ligand redistribution RhCl(CO)2(g) + SiH2Cl2(g) → RhH(CO)2(g) + SiHCl3(g) / ωB97X-D3(BJ) / length of the reacting Rh–Cl bond in the first reactant 2.24 Å / Rh–Cl Mayer bond order in the first reactant (reacting bond) 0.84 / net charge on the Rh atom in reactant 1 by Hirshfeld partitioning 0.27 e / d(Si–H) of the reacting bond in the second reactant 1.47 Å / Si–H Mayer bond order in the second reactant (reacting bond) 0.94 / q_Hirshfeld(Si) in reactant 2 0.35 e
ligand-exchange intermediate for RhCl(CO)2(g) + AlH(CH3)2(g) → RhH(CO)2(g) + Al(CH3)2Cl(g), singlet state, old and new bonds both present / ωB97X-D3(BJ) / Rh-Cl internuclear distance for the bond broken in going from reactants to products 2.39 Å / Rh-Cl Mayer bond order (bond broken by the reaction) 0.47 / Al-H internuclear distance for the bond broken in going from reactants to products 1.78 Å / Al-H Mayer bond order (bond broken by the reaction) 0.37 / Rh-H bond distance (bond that forms during the reaction) 1.68 Å / MBO of the Rh–H bond that forms in the reaction 0.52
product complex (PC) for the ligand exchange RhCl(CO)2(g) + AlH3(g) → RhH(CO)2(g) + AlH2Cl(g), calculated as a singlet / ωB97X-D3(BJ) / Rh-Cl internuclear distance for the bond broken in going from reactants to products 3.93 Å / Rh-Cl Mayer bond order (bond broken by the reaction) 0.00 / Al-H internuclear distance for the bond broken in going from reactants to products 1.79 Å / Al-H Mayer bond order (bond broken by the reaction) 0.45 / Rh-H bond distance (bond that forms during the reaction) 1.69 Å / MBO of the Rh–H bond that forms in the reaction 0.46
ligand redistribution Rh(CH2CHCH2)3(g) + AlCl3(g) → Rh(CH2CHCH2)2Cl(g) + Al(CH2CHCH2)Cl2(g) / ωB97X-D3(BJ) / Rh–Cl internuclear separation for the new bond in the first-listed product 2.34 Å / Mayer bond order of the new Rh-Cl bond in the first product 0.78 / Hirshfeld atomic charge of rhodium in product 1 0.38 e / length of the newly formed Al–C bond in the second product 1.94 Å / Al-C Mayer BO (bond formed, product 2) 1.52 / Hirshfeld (stockholder) charge on the second product's Al atom 0.48 e
gas-phase ligand exchange Rh(acac)(cod) + SiH2Cl2 → Rh(cod)Cl + SiH2ClOC(CH3)(CHC(CH3)(O)), acac: acetylacetonate, cod: 1,5-cyclooctadiene / ωB97X-D3(BJ) / Rh–Cl internuclear separation for the new bond in the first-listed product 2.27 Å / Mayer bond order of the new Rh-Cl bond in the first product 0.83 / Hirshfeld atomic charge of rhodium in product 1 0.36 e / length of the newly formed Si–O bond in the second product 1.72 Å / Si-O Mayer BO (bond formed, product 2) 1.38 / Hirshfeld (stockholder) charge on the second product's Si atom 0.35 e
gaseous RhCl(NH2)⁻, triplet, anion of: amidochlororhodium / ωB97X-D3(BJ) / interatomic distance d(Rh-Cl) 2.361 Å / interatomic distance d(Rh-N) 1.976 Å / Cl-Rh-N bond angle 180 degrees
RhCl(CO)2···SiHCl3 precursor complex on the gas-phase silylation pathway to Rh(SiCl3)(CO)2 + HCl, calculated as a singlet / ωB97X-D3(BJ) / Rh-Cl internuclear distance for the bond broken in going from reactants to products 2.31 Å / Rh-Cl Mayer bond order (bond broken by the reaction) 0.69 / H-Si internuclear distance for the bond broken in going from reactants to products 1.46 Å / H-Si Mayer bond order (bond broken by the reaction) 0.95 / Rh-Si bond distance (bond that forms during the reaction) 3.53 Å / MBO of the Rh–Si bond that forms in the reaction 0.00
the product complex of the gas-phase silylation RhCl3 + Si2H6 → Rh(SiH3)Cl2 + SiH3Cl, singlet / ωB97X-D3(BJ) / Rh-Cl internuclear distance for the bond broken in going from reactants to products 3.70 Å / Rh-Cl Mayer bond order (bond broken by the reaction) 0.03 / distance between the two Si atoms of the breaking bond 3.36 Å / Mayer bond order of the breaking Si–Si bond 0.00 / Rh-Si bond distance (bond that forms during the reaction) 2.32 Å / MBO of the Rh–Si bond that forms in the reaction 0.85
insertion RhCl(CO)2(g) + SiH2(g) → Rh(SiH2Cl)(CO)2(g) / ωB97X-D3(BJ) / length of the reacting Rh–Cl bond in the first reactant 2.24 Å / Rh–Cl Mayer bond order in the first reactant (reacting bond) 0.84 / net charge on the Rh atom in reactant 1 by Hirshfeld partitioning 0.27 e
insertion RhCl(CO)2(g) + SiF2(g) → Rh(SiClF2)(CO)2(g) / ωB97X-D3(BJ) / length of the reacting Rh–Cl bond in the first reactant 2.24 Å / Rh–Cl Mayer bond order in the first reactant (reacting bond) 0.84 / net charge on the Rh atom in reactant 1 by Hirshfeld partitioning 0.27 e